Calculated properties

According to r2SCAN+rVV10, MoNbS6W [No. 8] has a density of states within about 0.2 eV of the Fermi energy of 0.307 states/eV per atom.